1. Ti-W-Co-Cu compound TiWCoCu (No. 47), uniaxial ε_[001] = +2%, ε⊥ = 0: MACE-MPA-0 (machine-learned potential) lowest zone-center optical phonon frequency (negative if imaginary) 66.00 cm⁻¹
2. hafnium platinum selenide (HfPt2Se6) (No. 148): rVV10 lowest zone-center optical phonon frequency (negative if imaginary) -48.83 cm⁻¹
3. SrCa5O6 (C2/m), -0.5% biaxial strain in the (001) plane: DFT (PBEsol) lowest zone-center optical phonon frequency (negative if imaginary) 152.7 cm⁻¹, ⟨ε∞⟩ 3.868, directionally averaged long-wavelength refractive index 1.967
4. Mg3Zn5S5Se3 (No. 156): PET-OMat-S+D3(BJ) (machine-learned potential) lowest zone-center optical phonon frequency (negative if imaginary) 27.55 cm⁻¹
5. vanadium molybdenum niobium sulfide (VMoNbS6) (No. 8): rVV10 lowest zone-center optical phonon frequency (negative if imaginary) 114.4 cm⁻¹
6. V-Fe-Rh-Pt compound VFeRhPt (No. 47), -0.5% [001] uniaxial strain: r2SCAN meta-GGA (remark: doubtful) lowest zone-center optical phonon frequency (negative if imaginary) 113.8 cm⁻¹
7. strontium copper telluride (SrCu2Te2) (No. 139), +1.2% [100] uniaxial strain: rev-vdW-DF2 lowest zone-center optical phonon frequency (negative if imaginary) -64.14 cm⁻¹
8. Ni3In2Se2 shandite, (11-20)-plane biaxial strain: -1.5%: DFT (PBEsol) lowest zone-center optical phonon frequency (negative if imaginary) 83.32 cm⁻¹
9. W-Pt-Cu compound WPtCu (No. 129): r2SCAN meta-GGA lowest zone-center optical phonon frequency (negative if imaginary) 50.72 cm⁻¹
10. SrSnSO6 (No. 149): HSE06 hybrid DFT lowest zone-center optical phonon frequency (negative if imaginary) 130.1 cm⁻¹
11. tungsten aluminum carbide (W2AlC) (No. 194), (10-10)-plane biaxial strain: -1.5%: PET-MAD-S 1.6 (machine-learned potential) lowest zone-center optical phonon frequency (negative if imaginary) 56.00 cm⁻¹
12. magnesium cadmium zinc oxide (MgCd2Zn5O8) (No. 156): DFT (PBEsol) lowest zone-center optical phonon frequency (negative if imaginary) 26.44 cm⁻¹, directionally averaged lattice thermal conductivity κL at 300 K 11.22 W/m·K, lattice contribution to the thermal conductivity normal to the c axis at 300 K 14.37 W/m·K, lattice thermal conductivity parallel to c (300 K) 4.923 W/m·K, directionally averaged lattice thermal conductivity at 300 K without isotope scattering 11.89 W/m·K
13. calcium gallium phosphide (Ca3Ga2P4) (No. 15): r2SCAN meta-GGA lowest zone-center optical phonon frequency (negative if imaginary) 76.44 cm⁻¹, ⟨ε∞⟩ 8.632, directionally averaged long-wavelength refractive index 2.938
14. beryllium zinc telluride (BeZn3Te4) (No. 115), +2.4% (100) biaxial strain, out-of-plane dimension fixed: r2SCAN meta-GGA lowest zone-center optical phonon frequency (negative if imaginary) 51.60 cm⁻¹, ⟨ε∞⟩ 7.626, directionally averaged long-wavelength refractive index 2.761
15. Li2GeS3 (Imm2): PET-OMAD-S (machine-learned potential) lowest zone-center optical phonon frequency (negative if imaginary) 88.03 cm⁻¹
16. Ba2Sb2Se5 (P21/c): DFT (PBEsol) lowest zone-center optical phonon frequency (negative if imaginary) -35.64 cm⁻¹